First-principles data

Compound; Space group; System; Theory; Remark; Result
Sn6I5Cl7; Pmn21; -; hybrid DFT (HSE06); -; "calculated minimum direct band gap 3.19 eV; calculated electronic band gap Eg with SOC included 2.99 eV"
TlGdTi2O6; Cmc21; -; DFT (r2SCAN); -; enthalpy of formation -3.02 eV/atom
CaGa2N2; P63/mmc; (20-21) surface; DFT (r2SCAN); may be polar; specific surface energy 1.41 J/m²
ordered Hg0.25Cd0.5Zn0.25Se; P-42m; temperature: 150; r²SCAN+rVV10; -; c-axis lattice thermal conductivity at 150 K from the Boltzmann transport equation with r2SCAN 3.19 W/(m·K)
SrI2 (strontium iodide); P42/mnm; -; hybrid DFT (HSE06); -; magnetic moment per atom 0.00 μB/atom
Cu7Co6ScO14; R-3; -; r²SCAN+U; -; "shear modulus μ 67 GPa; Young's modulus (Y) 180 GPa"
BaSeO3 (barium selenite); R3m; (11-20) surface; DFT (r2SCAN); -; ionisation energy 4.79 eV
CaV4O11; C2/m; -; DD-r²SCANH; -; calculated electronic band gap 4.74 eV